Relaxed structures from a DFT study of Si on Ga's site at the As core of the Lomer edge dislocation in GaAs (F-43m)

They can include metastable forms and reference structures, such as a clean host or a free molecule. Learned potentials proposed many of the starting structures, and made any amorphous part.

The defect in the dipole's cell (As280Ga279Si, charge +1), relaxed in r2SCAN:
560
Lattice="19.9079 -20.1493 -2.0116 19.9108 20.1493 1.9971 0 0 16.0337" pbc="T T T"
Ga 19.955 -18.007 -0.007
As 22.044 -16.566 -0.009
As 18.075 -16.515 -0.009
Ga 20.438 -12.252 -0.008
Ga 24.43 -12.284 -0.009
Ga 16.544 -12.145 -0.008
Ga 12.609 -11.976 -0.022
As 26.509 -10.884 -0.01
As 18.528 -10.757 -0.006
As 22.45 -10.813 -0.009
As 10.615 -10.655 -0.006
As 14.627 -10.694 0.006
Ga 8.633 -6.667 -0.005
Ga 12.597 -6.666 -0.007
Ga 16.494 -6.565 -0.006
Ga 20.364 -6.477 -0.008
Ga 24.375 -6.469 -0.01
Ga 28.467 -6.378 -0.011
Ga 32.584 -6.379 -0.012
As 10.615 -5.356 -0.004
As 6.727 -5.22 -0.003
As 14.504 -5.221 -0.005
As 18.352 -5.039 -0.007
As 22.315 -5.028 -0.008
As 26.355 -4.974 -0.012
As 34.696 -4.975 -0.014
As 30.525 -4.853 -0.012
Ga 9.399 -1.235 -0.005
Ga 11.833 -1.235 -0.004
Ga 5.556 -0.821 -0.001
Ga 15.675 -0.82 -0.007
Ga 1.547 -0.744 0
Ga 19.685 -0.744 -0.007
Ga 23.719 -0.701 -0.009
Ga 37.332 -0.701 -0.013
Ga 27.81 -0.613 -0.003
Ga 33.242 -0.613 -0.005
As 19.558 -19.407 1.997
Ga 18.278 -15.1 1.997
Ga 22.251 -15.143 1.996
As 20.316 -13.675 1.996
As 24.34 -13.738 1.995
As 16.453 -13.519 1.998
Ga 18.528 -9.361 1.998
Ga 22.452 -9.368 1.995
Ga 26.498 -9.394 1.994
Ga 10.615 -9.312 2
Ga 14.622 -9.33 1.999
As 8.605 -8.008 2.001
As 12.625 -8.008 1.999
As 16.575 -7.936 1.998
As 20.468 -7.901 1.996
As 24.462 -7.929 1.994
As 28.511 -7.875 1.993
Ga 10.615 -4.024 2
Ga 6.846 -3.859 2.001
Ga 14.386 -3.859 1.999
Ga 18.156 -3.626 1.997
Ga 22.124 -3.598 1.996
Ga 26.214 -3.523 1.993
Ga 34.838 -3.523 1.991
Ga 30.526 -3.364 1.994
As 8.792 -2.508 2
As 12.439 -2.51 2.001
As 5.122 -2.212 2.003
As 16.109 -2.212 1.998
As 20.044 -2.15 1.997
As 24.053 -2.119 1.995
As 36.997 -2.119 1.99
As 28.219 -2.025 1.992
As 32.833 -2.025 1.99
Ga 8.185 1.911 2.002
Ga 13.047 1.911 1.999
Ga 4.056 2.098 2.004
Ga 17.176 2.098 1.997
Ga 21.186 2.143 1.996
Ga 25.117 2.197 1.995
Ga 35.934 2.199 1.99
Ga 28.776 2.674 2.017
Ga 32.273 2.671 2.017
As 10.616 3.108 2
As 6.24 3.468 2.002
As 14.991 3.467 1.999
As 19.096 3.583 1.997
As 23.066 3.634 1.995
As 26.762 3.929 1.988
As 34.286 3.928 1.987
As 30.525 4.294 2.033
Ga 8.6 7.719 2.001
Ga 12.634 7.718 2
Ga 16.711 7.864 1.998
Ga 20.704 7.897 1.997
Ga 24.597 8.004 1.993
Ga 28.532 8.172 1.976
As 10.617 9.244 2
As 14.632 9.265 1.999
As 18.691 9.335 1.998
As 22.613 9.393 1.996
As 26.515 9.454 2.007
Ga 24.648 13.585 1.995
Ga 16.768 13.68 1.998
Ga 20.777 13.672 1.997
As 18.827 15.121 1.998
As 22.79 15.109 1.997
Ga 19.955 -18.007 4.001
As 22.044 -16.566 4.001
As 18.075 -16.515 4.002
Ga 20.438 -12.252 4.001
Ga 24.43 -12.284 3.999
Ga 16.544 -12.145 4.005
Ga 12.609 -11.976 4.022
As 26.509 -10.884 3.998
As 18.527 -10.757 4.001
As 22.45 -10.814 3.999
As 10.615 -10.655 4.007
As 14.626 -10.694 3.991
Ga 8.633 -6.667 4.007
Ga 12.597 -6.666 4.005
Ga 16.494 -6.565 4.003
Ga 20.364 -6.477 4
Ga 24.374 -6.47 3.999
Ga 28.466 -6.38 3.998
Ga 32.585 -6.38 3.997
As 10.615 -5.356 4.005
As 6.727 -5.22 4.005
As 14.504 -5.221 4.004
As 18.352 -5.04 4.001
As 22.315 -5.029 4
As 26.354 -4.975 3.998
As 34.696 -4.976 3.996
As 30.525 -4.855 3.997
Ga 9.399 -1.235 4.005
Ga 11.833 -1.236 4.005
Ga 5.556 -0.821 4.007
Ga 15.675 -0.821 4.002
Ga 1.546 -0.745 4.008
Ga 19.685 -0.745 4.001
Ga 23.718 -0.704 4
Ga 37.333 -0.703 3.995
Ga 27.798 -0.639 3.998
Ga 33.254 -0.639 3.996
As 7.75 0.531 4.006
As 13.48 0.531 4.003
As 3.679 0.695 4.008
As 17.552 0.695 4.001
As 21.581 0.743 4
As 25.616 0.814 4
As 35.436 0.815 3.994
As 29.28 1.321 3.998
As 31.768 1.318 3.996
Ga 10.616 4.634 4.005
Ga 6.4 4.91 4.006
Ga 14.832 4.91 4.003
Ga 18.89 5.006 4.001
Ga 22.864 5.049 4
Ga 26.686 5.28 3.998
Ga 34.365 5.28 3.996
Si 30.525 5.552 3.998
As 8.58 6.214 4.005
As 12.653 6.214 4.004
As 16.8 6.411 4.002
As 20.826 6.474 4.001
As 24.688 6.63 3.999
As 28.569 6.806 3.998
As 32.482 6.807 3.997
Ga 10.617 10.747 4.004
Ga 14.644 10.754 4.003
Ga 18.69 10.781 4.002
Ga 22.614 10.788 4
Ga 26.52 10.819 3.999
As 16.68 12.219 4.003
As 20.674 12.248 4.001
As 24.567 12.214 3.999
As 12.631 12.274 4.004
Ga 22.987 16.523 4.001
Ga 19.018 16.551 4.002
As 21.098 18 4.001
As 19.559 -19.406 6.006
Ga 18.298 -15.099 6.007
Ga 22.261 -15.143 6.005
As 20.331 -13.674 6.005
As 24.347 -13.737 6.004
As 16.481 -13.521 6.008
Ga 18.528 -9.362 6.006
Ga 22.452 -9.368 6.003
Ga 26.499 -9.394 6.002
Ga 10.615 -9.317 6.019
Ga 14.617 -9.341 6.002
As 8.605 -8.012 6.01
As 12.625 -8.012 6.008
As 16.57 -7.942 6.002
As 20.467 -7.901 6.004
As 24.462 -7.929 6.003
As 28.511 -7.875 6.002
Ga 10.615 -4.025 6.01
Ga 6.846 -3.86 6.01
Ga 14.386 -3.86 6.009
Ga 18.156 -3.627 6.005
Ga 22.124 -3.598 6.004
Ga 26.214 -3.523 6.004
Ga 34.838 -3.524 6.002
Ga 30.526 -3.364 6.001
As 8.792 -2.509 6.009
As 12.44 -2.511 6.01
As 5.122 -2.213 6.011
As 16.109 -2.212 6.006
As 20.044 -2.15 6.005
As 24.054 -2.119 6.004
As 36.997 -2.119 5.999
As 28.219 -2.025 6.004
As 32.833 -2.026 6.002
Ga 8.185 1.911 6.011
Ga 13.047 1.911 6.007
Ga 4.056 2.098 6.012
Ga 17.177 2.098 6.005
Ga 21.186 2.143 6.004
Ga 25.117 2.197 6.005
Ga 35.934 2.199 6
Ga 28.776 2.674 5.978
Ga 32.274 2.671 5.976
As 10.616 3.108 6.009
As 6.241 3.468 6.011
As 14.992 3.468 6.007
As 19.096 3.583 6.006
As 23.066 3.634 6.006
As 26.762 3.929 6.008
As 34.287 3.928 6.006
As 30.526 4.292 5.96
Ga 8.6 7.718 6.009
Ga 12.634 7.718 6.008
Ga 16.712 7.864 6.006
Ga 20.705 7.897 6.005
Ga 24.597 8.004 6.006
Ga 28.533 8.172 6.019
As 10.617 9.243 6.009
As 14.632 9.265 6.007
As 18.691 9.335 6.006
As 22.614 9.393 6.003
As 26.515 9.455 5.991
Ga 24.648 13.585 6.003
Ga 16.769 13.679 6.007
Ga 20.778 13.672 6.005
As 18.827 15.121 6.006
As 22.79 15.109 6.005
Ga 19.958 -18.006 8.01
As 22.047 -16.566 8.009
As 18.08 -16.514 8.01
Ga 24.433 -12.284 8.008
Ga 20.443 -12.25 8.01
Ga 16.548 -12.141 8.013
Ga 12.631 -11.973 8.02
As 26.511 -10.883 8.007
As 18.533 -10.755 8.01
As 22.454 -10.812 8.008
As 10.615 -10.672 8.014
As 14.639 -10.681 8.011
Ga 8.632 -6.67 8.015
Ga 12.599 -6.669 8.013
Ga 16.493 -6.569 8.008
Ga 20.364 -6.478 8.008
Ga 24.375 -6.469 8.008
Ga 28.467 -6.378 8.006
Ga 32.584 -6.379 8.005
As 10.615 -5.36 8.013
As 6.727 -5.222 8.013
As 14.504 -5.223 8.012
As 18.35 -5.042 8.008
As 22.315 -5.029 8.008
As 26.355 -4.975 8.008
As 34.696 -4.975 8.006
As 30.525 -4.853 8.007
Ga 9.399 -1.236 8.013
Ga 11.833 -1.236 8.014
Ga 5.556 -0.821 8.015
Ga 15.675 -0.821 8.011
Ga 1.547 -0.745 8.017
Ga 19.685 -0.745 8.01
Ga 23.719 -0.702 8.008
Ga 37.332 -0.701 8.003
Ga 27.811 -0.613 8
Ga 33.241 -0.613 7.998
As 7.751 0.531 8.015
As 13.48 0.531 8.011
As 3.679 0.695 8.017
As 17.552 0.695 8.009
As 21.581 0.743 8.009
As 25.615 0.817 8.01
As 35.436 0.818 8.004
As 29.281 1.362 7.994
As 31.768 1.36 7.993
Ga 10.616 4.634 8.013
Ga 6.404 4.91 8.015
Ga 14.829 4.91 8.011
Ga 18.88 5.007 8.01
Ga 22.843 5.05 8.011
Ga 26.668 5.303 8.013
Ga 34.383 5.302 8.012
Ga 30.525 5.606 8.004
As 8.582 6.215 8.014
As 12.651 6.214 8.012
As 16.794 6.412 8.011
As 20.811 6.475 8.01
As 24.659 6.629 8.009
As 28.506 6.835 8.013
As 32.545 6.835 8.012
Ga 10.617 10.747 8.013
Ga 14.644 10.754 8.012
Ga 18.69 10.781 8.01
Ga 22.614 10.788 8.008
Ga 26.524 10.807 8.002
As 16.68 12.219 8.011
As 20.674 12.248 8.009
As 24.572 12.207 8.002
As 12.631 12.274 8.013
Ga 22.987 16.522 8.009
Ga 19.018 16.551 8.01
As 21.098 17.999 8.009
As 19.56 -19.407 10.014
Ga 18.299 -15.097 10.013
Ga 22.262 -15.142 10.013
As 20.332 -13.673 10.013
As 24.348 -13.737 10.012
As 16.482 -13.52 10.015
Ga 18.531 -9.361 10.015
Ga 22.455 -9.366 10.012
Ga 26.5 -9.393 10.011
Ga 10.615 -9.325 10.017
Ga 14.626 -9.331 10.016
As 8.605 -8.015 10.018
As 12.625 -8.015 10.016
As 16.578 -7.935 10.015
As 20.47 -7.9 10.013
As 24.464 -7.927 10.012
As 28.511 -7.873 10.011
Ga 10.615 -4.027 10.017
Ga 6.846 -3.861 10.018
Ga 14.386 -3.862 10.016
Ga 18.155 -3.63 10.014
Ga 22.125 -3.598 10.012
Ga 26.219 -3.515 10.009
Ga 34.833 -3.516 10.007
Ga 30.526 -3.356 10.008
As 8.792 -2.511 10.017
As 12.44 -2.512 10.017
As 5.122 -2.213 10.02
As 16.11 -2.213 10.014
As 20.043 -2.152 10.013
As 24.054 -2.118 10.012
As 36.997 -2.118 10.007
As 28.223 -2.012 10.007
As 32.829 -2.012 10.005
Ga 8.186 1.911 10.019
Ga 13.046 1.911 10.015
Ga 4.058 2.098 10.021
Ga 17.174 2.098 10.014
Ga 21.183 2.143 10.013
Ga 25.118 2.204 10.014
Ga 35.934 2.205 10.009
Ga 28.787 2.687 10.009
Ga 32.263 2.685 10.008
As 10.616 3.108 10.017
As 6.242 3.468 10.019
As 14.99 3.468 10.016
As 19.093 3.583 10.014
As 23.061 3.635 10.014
As 26.762 3.931 10.013
As 34.288 3.93 10.012
As 30.526 4.278 9.996
Ga 8.601 7.719 10.018
Ga 12.633 7.718 10.017
Ga 16.709 7.865 10.015
Ga 20.699 7.899 10.014
Ga 24.592 8.008 10.014
Ga 28.511 8.176 10.019
As 10.617 9.244 10.018
As 14.63 9.266 10.016
As 18.687 9.336 10.015
As 22.608 9.395 10.012
As 26.502 9.468 10.011
Ga 24.649 13.581 10.008
Ga 16.768 13.679 10.016
Ga 20.777 13.672 10.014
As 18.827 15.121 10.014
As 22.791 15.107 10.011
Ga 19.958 -18.006 12.017
As 22.047 -16.566 12.017
As 18.08 -16.514 12.016
Ga 24.433 -12.284 12.016
Ga 20.443 -12.25 12.017
Ga 16.549 -12.141 12.017
Ga 12.631 -11.973 12.012
As 26.511 -10.883 12.015
As 18.533 -10.755 12.019
As 22.454 -10.812 12.016
As 10.615 -10.672 12.02
As 14.639 -10.681 12.02
Ga 8.632 -6.67 12.021
Ga 12.599 -6.669 12.019
Ga 16.493 -6.569 12.023
Ga 20.365 -6.477 12.018
Ga 24.377 -6.466 12.016
Ga 28.468 -6.375 12.015
Ga 32.583 -6.376 12.014
As 10.615 -5.36 12.022
As 6.727 -5.222 12.022
As 14.504 -5.223 12.021
As 18.351 -5.042 12.02
As 22.315 -5.028 12.017
As 26.357 -4.968 12.015
As 34.693 -4.969 12.013
As 30.525 -4.848 12.014
Ga 9.399 -1.236 12.02
Ga 11.833 -1.236 12.021
Ga 5.556 -0.821 12.023
Ga 15.674 -0.821 12.018
Ga 1.547 -0.745 12.024
Ga 19.685 -0.745 12.017
Ga 23.719 -0.7 12.016
Ga 37.332 -0.7 12.012
Ga 27.813 -0.617 12.015
Ga 33.239 -0.617 12.013
As 7.751 0.531 12.023
As 13.48 0.531 12.019
As 3.68 0.695 12.025
As 17.551 0.695 12.018
As 21.58 0.743 12.017
As 25.616 0.817 12.016
As 35.436 0.818 12.011
As 31.768 1.348 12.013
As 29.28 1.35 12.014
Ga 10.616 4.633 12.021
Ga 6.405 4.91 12.023
Ga 14.828 4.91 12.02
Ga 18.879 5.007 12.018
Ga 22.842 5.052 12.017
Ga 26.671 5.307 12.015
Ga 34.38 5.307 12.013
Ga 30.526 5.579 12.013
As 8.582 6.215 12.022
As 12.65 6.214 12.021
As 16.792 6.412 12.019
As 20.809 6.476 12.018
As 24.658 6.63 12.016
As 28.514 6.831 12.015
As 32.537 6.831 12.013
Ga 10.617 10.748 12.022
Ga 14.642 10.756 12.021
Ga 18.687 10.782 12.02
Ga 22.611 10.789 12.017
Ga 26.515 10.818 12.016
As 16.678 12.221 12.021
As 20.671 12.249 12.018
As 24.564 12.215 12.016
As 12.63 12.276 12.022
Ga 22.988 16.519 12.017
Ga 19.018 16.551 12.019
As 21.099 17.998 12.018
As 19.559 -19.406 14.022
Ga 18.298 -15.099 14.02
Ga 22.261 -15.143 14.021
As 20.331 -13.674 14.021
As 24.347 -13.737 14.02
As 16.481 -13.521 14.022
Ga 18.528 -9.362 14.023
Ga 22.453 -9.367 14.02
Ga 26.499 -9.393 14.019
Ga 10.615 -9.317 14.014
Ga 14.617 -9.341 14.029
As 8.605 -8.012 14.027
As 12.625 -8.012 14.025
As 16.571 -7.942 14.029
As 20.468 -7.901 14.022
As 24.463 -7.928 14.019
As 28.511 -7.873 14.018
Ga 10.615 -4.025 14.024
Ga 6.846 -3.86 14.025
Ga 14.386 -3.86 14.024
Ga 18.156 -3.626 14.022
Ga 22.125 -3.597 14.021
Ga 26.219 -3.514 14.021
Ga 34.833 -3.515 14.019
Ga 30.526 -3.356 14.02
As 8.792 -2.509 14.025
As 12.44 -2.511 14.025
As 5.122 -2.212 14.028
As 16.109 -2.212 14.023
As 20.045 -2.149 14.022
As 24.054 -2.117 14.021
As 36.996 -2.117 14.016
As 28.223 -2.011 14.023
As 32.829 -2.012 14.021
Ga 8.186 1.911 14.027
Ga 13.046 1.911 14.024
Ga 4.058 2.098 14.029
Ga 17.174 2.098 14.022
Ga 21.183 2.143 14.02
Ga 25.118 2.204 14.019
Ga 35.934 2.205 14.013
Ga 28.786 2.687 14.019
Ga 32.263 2.684 14.018
As 10.615 3.108 14.025
As 6.242 3.468 14.027
As 14.99 3.467 14.024
As 19.093 3.583 14.022
As 23.061 3.635 14.02
As 26.762 3.931 14.016
As 34.287 3.93 14.014
As 30.526 4.278 14.03
Ga 8.601 7.719 14.026
Ga 12.633 7.718 14.025
Ga 16.708 7.865 14.023
Ga 20.699 7.899 14.022
Ga 24.592 8.008 14.018
Ga 28.51 8.176 14.01
As 10.617 9.244 14.026
As 14.63 9.266 14.024
As 18.687 9.336 14.023
As 22.608 9.395 14.021
As 26.502 9.469 14.02
Ga 24.649 13.581 14.023
Ga 16.766 13.683 14.024
Ga 20.776 13.672 14.023
As 18.826 15.122 14.023
As 22.791 15.107 14.023
As 7.751 0.531 16.031
As 13.48 0.531 16.028
As 3.679 0.695 16.033
As 17.552 0.696 16.026
As 21.581 0.744 16.025
As 25.615 0.818 16.024
As 35.437 0.819 16.019
As 29.28 1.362 16.035
As 31.768 1.361 16.034
Ga 10.616 4.633 16.03
Ga 6.404 4.91 16.031
Ga 14.829 4.91 16.028
Ga 18.88 5.007 16.026
Ga 22.843 5.05 16.024
Ga 26.667 5.303 16.016
Ga 34.383 5.302 16.014
Ga 30.526 5.606 16.021
As 8.582 6.214 16.03
As 12.651 6.214 16.029
As 16.793 6.412 16.028
As 20.81 6.475 16.026
As 24.659 6.629 16.022
As 28.506 6.834 16.016
As 32.545 6.835 16.015
Ga 10.617 10.748 16.03
Ga 14.643 10.756 16.029
Ga 18.689 10.781 16.027
Ga 22.614 10.788 16.025
Ga 26.524 10.808 16.03
As 16.679 12.221 16.028
As 20.673 12.248 16.027
As 24.571 12.208 16.029
As 12.631 12.276 16.029
Ga 22.986 16.523 16.026
Ga 19.017 16.552 16.028
As 21.097 18 16.026
